Q: What does ωB97M(2)//PBE0-D3(BJ) give for the gas-phase reaction PH2(NiPr2) → PH + HNiPr2 (remark: not checked against measurements; the products need a change of spin)?
A: The ΔH^‡(298 K), single step is 213.1 kJ/mol.

Task: estimate the transition-state theory with Eckart tunneling on PW6B95-D3(BJ)//ωB97X-D3(BJ) result for the vapor-phase abstraction reaction of MoI4 with hydrogen atoms producing MoI3 and HI (remark: not checked against measurements; in ωB97M-V at 300 °C it's limited by collisions, so only an upper bound; a lower saddle may exist; overstated, as the saddle lies below the reactants).
Answer: log10 of the high-pressure-limit rate constant (cm³ molecule⁻¹ s⁻¹) at 100 °C -8.7, log10 of the high-pressure-limit rate constant (cm³ molecule⁻¹ s⁻¹) at 200 °C -8.6, log10 of the high-pressure-limit rate constant (cm³ molecule⁻¹ s⁻¹) at 300 °C -8.6 and log10 of the high-pressure-limit rate constant (cm³ molecule⁻¹ s⁻¹) at 400 °C -8.5

Task: estimate the LAK on r²SCAN geometries result for an In atom (bonded to 6 O; 2.70 Å from the defect) at interstitial H (charge +1; as a hydroxyl; nearest metals In at 2.5 Å, Zn at 2.5 Å, Zn at 2.7 Å, Zn at 2.7 Å and In at 2.7 Å) in a-InGaZnO4 (cooling rate 270 K/ps) (remark: such values missed their lab check, which had only other elements; a learned potential made the glass).
Answer: ¹¹⁵In C_Q -196 MHz

Q: What does transition-state theory on r²SCAN+rVV10 give for the reaction OH* + aniline → NHPh* + H2O on Si(100)-2×1 fully covered by H–Si–Si–OH dimers with the same orientation along the row (cell footprint 1.18 nm², gas pressure set to 10 Pa) (remark: this method missed its lab check on sticking probabilities; with estimated vibrations)?
A: The log10 of the net rate per site in s⁻¹ at 150 °C, ignoring competing reactions is -11.4, the log10 of the net rate per site in s⁻¹ at 250 °C, ignoring competing reactions is -9.6, the log10 of the net rate per site in s⁻¹ at 350 °C, ignoring competing reactions is -8.3 and the log10 of the net rate per site in s⁻¹ at 450 °C, ignoring competing reactions is -7.3.

Q: What does r2SCAN give for ZnO (P63mc) with Br on 2.78% of the O sites (1.2×10²¹ cm⁻³) (periodic array of neutral dopants, at the undoped r2SCAN lattice, no spin-orbit coupling) (remark: the same calculation in HSE06 missed its lab check)?
A: The band-filling shift of the absorption edge for as many electrons in the rigid bands of the dopant-free host is 1.353 eV, the electron optical mass (pristine host, rigid-band model, same carrier concentration) is 0.470 m_0 and the unscreened intraband plasma energy ħω_p of the dopant-free host with the Fermi level rigidly shifted to the same electron density is 1.86 eV.

Q: What does RPBE//rev-vdW-DF2 give for the reaction Ir(MeCp)(chd)* → Ir(cyclo[C(CH2)CHCHCHCH])(chd)* + H* on Ir(111) precovered with 5.6 NH per nm² (1.61 nm² cell, chd: 1,3-cyclohexadiene) (remark: the layer has a lower arrangement that the search missed; the barrier may be too high, as the path starts above the reactants' lowest state; the search may have missed a lower arrangement of the layer)?
A: The energy of the activated complex relative to the reactant in the gas phase is 1.69 eV.

Q: What does RPBE//rev-vdW-DF2 give for an adsorbed SiH3 layer on the Si-terminated (210) surface of HfSi (lattice constants b < c < a) (periodic surface cell of 1.07 square nanometres) (remark: not checked against measurements)?
A: The adsorbate formation energy averaged over the layer, 6.5 nm⁻², with chemical potentials set by SiH4(g) and H2(g) is -0.06 eV and the adsorbate formation energy averaged over the layer, 8.4 nm⁻², with chemical potentials set by SiH4(g) and H2(g) is 0.29 eV.

Task: estimate the r²SCAN on r²SCAN+rVV10 geometries result for a C atom (in C6O6W; bonded to O and W; one of 5 alike) of reacted W(CO)6 (turned into C6H2NO6W (with NH2 from the slab, on Si)) on β-Si3N4(0001) slab terminated by 6.0 NH2 and 6.0 NH per square nanometer of surface (0.67 nm⁻² coverage) (remark: other products may be lower).
Answer: ground-state Bader charge of C 0.83 e, QTAIM charge of C in the presence of the core hole, including the hole's charge 0.26 e, Bader electrons gained by the adsorbate upon core-hole creation (overestimates the charge transfer) 0.12 and initial-state ΔBE(C 1s) range across like atoms (max − min) 0.47 eV

Task: estimate the HSE06 result for charge-compensated La/Si co-doped polar orthorhombic ZrO2 (Pca2_1) with La on 6.25% and Si on 3.12% of cation sites and vacancies on 1.56% of O sites (mechanically free, single Zr29La2SiO63 SQS, monodomain, long axis as 1, polarization as 3, sign of P taken from the fluorite reference) (remark: not checked against measurements; the polar phase is strongly distorted).
Answer: elastic stiffness constant C44 53 GPa, elastic stiffness constant C55 48 GPa and elastic stiffness constant C66 80 GPa

Q: What does HSE06 (partly with r²SCAN force constants) + T-matrix and Boltzmann transport give for Sc on the In site in cubic InAs (F-43m) (charge state 0, defect concentration 1×10²⁰ cm⁻³, T = 300 K, within the RTA) (remark: the same calculation in r2SCAN missed its lab check)?
A: The upper cutoff frequency for 50% of the cumulative phonon thermal conductivity is 0.98 THz and the cutoff phonon mean free path for 50% accumulation of κ_lat is 380 nm.

Q: What does HSE06 give for the N_O defect in a-In-Ga-Zn-O with a cation ratio of In:Ga:Zn = 2:1:1 (4-fold O site, pre-defect distances 1.99/2.02 Å to Zn and 2.15/2.17 Å to In) (remark: a learned potential made the glass; not checked against measurements, and a related check on crystals missed; the RPA puts such levels lower in energy; one site in one model)?
A: The (+/−) defect level below the bottom of the conduction band is 1.21 eV.

Task: estimate the scalar-relativistic r²SCAN result for an isolated system of one neutral zinc atom and one neutral platinum atom (head-on approach along the lowest potential curve found, at the stated c.m. energy) (remark: not checked against measurements; lacks spin-orbit coupling, which matters here).
Answer: distance of closest approach at 1 eV 1.833 Å, distance of closest approach at 3 eV 1.742 Å, distance of closest approach at 10 eV 1.577 Å, distance of closest approach at 30 eV 1.373 Å and distance of closest approach at 100 eV 1.119 Å

Q: What does ωB97M-V//ωB97X-D3(BJ) give for the gas-phase dissociative electron attachment e⁻ + Ti(OtBu)3 → Ti(OtBu)2 + OtBu⁻ (remark: not checked against measurements)?
A: The thermochemical reaction threshold ΔE(0 K) is 2.94 eV.

Q: What does RPBE//r²SCAN+rVV10 give for the etch step (*Ge)2GeCl2 + HCl(g) → (*Ge)GeCl3 + *GeH (HCl breaking the Ge-Ge back bond; once the site has reacted with 1 Cl2) on Si0.5Ge0.5(100)(2×1) with one Cl per dimer atom (at a site where one Ge atom starts bonded to Cl at 2.14, Cl at 2.25, Ge at 2.43, Ge at 2.53 Å, 1.22 nm² cell) (remark: not checked against measurements; includes the strain of a crowded layer; one random arrangement of the alloy)?
A: The initial-state adsorption energy E_ads (negative values indicate binding) is -0.14 eV and the reaction energy from the separated reactants to the product is -0.02 eV.

Task: estimate the harmonic transition-state theory on r²SCAN+rVV10//rev-vdW-DF2 result for breakdown of CCHCHCHCC already adsorbed on Al/Sc-terminated Al3Sc(111) into CCHCHCHC* and adsorbed C (remark: the same calculation in rev-vdW-DF2 missed its lab check on barriers).
Answer: log10(kf/s⁻¹) at 200 °C 6.9, log10(kf/s⁻¹) at 300 °C 7.9 and log10(kf/s⁻¹) at 400 °C 8.7

Q: What does HSE06-D3(BJ)//r²SCAN+rVV10 give for the etch step (*O)TiF3 + HF(g) → *OH + TiF4(g) (HF breaking the last Ti-O back bond; once the site has reacted with 2 HF; Ti in place of the reacting Si atom; the site also has a dative bond to *OH) on SiO2(101) surface in the α-cristobalite phase with a silanol number of 4.9 OH/nm² (single silanols) (lateral cell size: 1.63 nm²) (remark: r2SCAN+rVV10 missed its lab check on barriers; a higher saddle may lie on the way)?
A: The barrier height ΔE‡ above the adsorbed pre-reaction complex is 1.04 eV, the ΔETS vs. isolated reactants is 0.51 eV and the E(TS) − E(adsorbed products) is 0.63 eV.